{"formula": "Si/Ti-terminated Ti5Si3(0001) with adsorbed SiCl2", "xc": "RPBE//rev-vdW-DF2", "remark": "the same calculation in rev-vdW-DF2 missed its lab check on binding energies; the program warned about an electronic state; some starts fell apart, so it may be short-lived", "free energy of adsorption with harmonic vibrational contributions at 200 °C and 10 Pa [eV]": -1.21, "free energy of adsorption with harmonic vibrational contributions at 300 °C and 10 Pa [eV]": -0.94, "free energy of adsorption with harmonic vibrational contributions at 400 °C and 10 Pa [eV]": -0.67}
{"formula": "SiHF3_ads on tungsten (110)", "xc": "optB88-vdW//rev-vdW-DF2", "remark": "the same calculation in rev-vdW-DF2 missed its lab check on binding energies; some starts fell apart, so it may be short-lived", "free energy of adsorption with harmonic vibrational contributions at 200 °C and 10 Pa [eV]": 0.81, "free energy of adsorption with harmonic vibrational contributions at 300 °C and 10 Pa [eV]": 1.03, "free energy of adsorption with harmonic vibrational contributions at 400 °C and 10 Pa [eV]": 1.24}